Computed values

[HSE06] tetragonal Ba8Bi5Te [I-4], Mn replacing Bi (site 2 of 2), 1 in 10: mean density of states in a window of roughly ±0.4 eV centred on E_F = 0.076 states/eV per atom, spin polarization near the Fermi level = 57.21 %, total spin moment per cell = 6 μB, maximum site-projected spin moment = 5.287 μB
[r2SCAN+D3(BJ)] Ti2TaMoS8 [Imm2], neutral Ta-on-Ti antisite, 24-atom cell: mean density of states in a window of roughly ±0.4 eV centred on E_F = 0.489 states/eV per atom
[PBEsol] tetragonal Zr4Ru5Ga [P4/mmm], neutral vacant Zr site (14-fold site), 40-atom cell: mean density of states in a window of roughly ±0.4 eV centred on E_F = 0.447 states/eV per atom
[HSE06] orthorhombic chromium tetraboride [Immm]: mean density of states in a window of roughly ±0.4 eV centred on E_F = 0.077 states/eV per atom, shear modulus (VRH average) = 286.5 GPa, E_VRH = 652.4 GPa, ν_VRH = 0.139, longitudinal acoustic velocity (polycrystalline average) = 12.50 km s⁻¹, polycrystalline transverse sound velocity = 8.095 km s⁻¹
[PBEsol] rhombohedral Mg4Rh3Ni [R-3m], Sn replacing Mg (next to 3 Ni and 5 Rh), 1 in 16: mean density of states in a window of roughly ±0.4 eV centred on E_F = 0.518 states/eV per atom
[HSE06] CoPdAs6 [C2/m], neutral O interstitial, 32-atom cell (remark: doubtful): mean density of states in a window of roughly ±0.4 eV centred on E_F = 0.286 states/eV per atom
[HSE06] cubic AuNiSb [F-43m]: mean density of states in a window of roughly ±0.4 eV centred on E_F = 0.412 states/eV per atom
[TM] tetragonal RuRhNi2Al4 [P4/mmm]: mean density of states in a window of roughly ±0.4 eV centred on E_F = 0.444 states/eV per atom
[HSE12] hexagonal Cr5BSi3 [P63/mcm]: mean density of states in a window of roughly ±0.4 eV centred on E_F = 0.176 states/eV per atom, spin polarization near the Fermi level = -7.53 %, maximum site-projected spin moment = 2.168 μB
[LAK] tetragonal ZrAlMoN3 [I4mm]: mean density of states in a window of roughly ±0.4 eV centred on E_F = 0.401 states/eV per atom
[r2SCAN] monoclinic TiAu4 [C2/m]: mean density of states in a window of roughly ±0.4 eV centred on E_F = 0.681 states/eV per atom
[PBEsol] alpha-Sr2VO4 [I4/mmm], Co replacing vanadium, 1 in 5: mean density of states in a window of roughly ±0.4 eV centred on E_F = 0.291 states/eV per atom, spin polarization near the Fermi level = 62.42 %, total spin moment per cell = 2.994 μB, maximum site-projected spin moment = 0.574 μB
[HSE06] tetragonal La8Ge5Sb [I-4], neutral vacant Ge site (site 2 of 2), 28-atom cell: mean density of states in a window of roughly ±0.4 eV centred on E_F = 0.668 states/eV per atom
[HSE06] Bi2Te3-type indium sesquitelluride: mean density of states in a window of roughly ±0.4 eV centred on E_F = 0.222 states/eV per atom
[MVS] tetragonal CoPtNi3Al5 [P4mm]: mean density of states in a window of roughly ±0.4 eV centred on E_F = 0.455 states/eV per atom
[r2SCAN] triclinic Hf5In2 [P-1], Pb replacing In, 1 in 8: mean density of states in a window of roughly ±0.4 eV centred on E_F = 0.849 states/eV per atom
[PBEsol] cubic TiMo2Mn [F-43m], vanadium replacing Mn, 1 in 8: mean density of states in a window of roughly ±0.4 eV centred on E_F = 0.746 states/eV per atom
[PBEsol] Ti4Rh3 [R-3], neutral Ti vacancy (next to 8 Ti), 28-atom cell: mean density of states in a window of roughly ±0.4 eV centred on E_F = 1.162 states/eV per atom
[PBEsol] SrFe2P4 [I4/mmm], As substituting for P, 1 in 16: mean density of states in a window of roughly ±0.4 eV centred on E_F = 0.565 states/eV per atom
[BEEF-vdW] trigonal Cr2NbMoN4 [P3m1], C replacing N (next to 3 Cr and 3 Nb), 1 in 16: mean density of states in a window of roughly ±0.4 eV centred on E_F = 0.554 states/eV per atom
[PBEsol] Zr2Ti5N7 [I4/mmm], W substituting for Ti (site 3 of 3), 10% W: mean density of states in a window of roughly ±0.4 eV centred on E_F = 0.400 states/eV per atom
[r2SCAN] orthorhombic Fe3Co4 [Fmmm]: mean density of states in a window of roughly ±0.4 eV centred on E_F = 0.735 states/eV per atom, spin polarization near the Fermi level = -63.68 %, maximum site-projected spin moment = 2.897 μB
[rev-vdW-DF2] orthorhombic Ti3AuC [Cmcm], neutral Ti-on-Au antisite defect, 30-atom cell: mean density of states in a window of roughly ±0.4 eV centred on E_F = 0.849 states/eV per atom
[HSE06] Ca2AuZn4Si3 [P-4m2], Hf substituting for Ca, 1 in 8: mean density of states in a window of roughly ±0.4 eV centred on E_F = 0.212 states/eV per atom
[PBEsol] BaPt2InSn [P-1]: mean density of states in a window of roughly ±0.4 eV centred on E_F = 0.550 states/eV per atom
[optB88-vdW] W2Si14GeC15 [Cm]: mean density of states in a window of roughly ±0.4 eV centred on E_F = 0.168 states/eV per atom
[r2SCAN+rVV10] orthorhombic V7Al [Cmmm]: mean density of states in a window of roughly ±0.4 eV centred on E_F = 1.164 states/eV per atom
[rev-vdW-DF2] Ti2ZnN [P63/mmc], Sb substituting for Zn, 1 in 8: mean density of states in a window of roughly ±0.4 eV centred on E_F = 0.499 states/eV per atom
[HSE06] cubic Co3Si [Fm-3m], neutral vacant Si site, 32-atom cell (remark: doubtful: the cells may be in different spin or electronic states, so their differences needn't come from the stated change): mean density of states in a window of roughly ±0.4 eV centred on E_F = 0.311 states/eV per atom, spin polarization near the Fermi level = -32.38 %, total spin moment per cell = 41.97 μB, maximum site-projected spin moment = 2.342 μB
[SG4] trigonal BaPbRu2O6 [P3m1]: mean density of states in a window of roughly ±0.4 eV centred on E_F = 0.576 states/eV per atom
[r2SCAN] hexagonal Ru2B3 [P63/mmc], O replacing B (6-fold site), 1 in 24: mean density of states in a window of roughly ±0.4 eV centred on E_F = 0.356 states/eV per atom
[SCAN+rVV10] orthorhombic MnPd5 [Amm2], neutral vacant Pd site (site 3 of 3), 36-atom cell: mean density of states in a window of roughly ±0.4 eV centred on E_F = 1.110 states/eV per atom, total spin moment per cell = 0.000 μB, maximum site-projected spin moment = 4.160 μB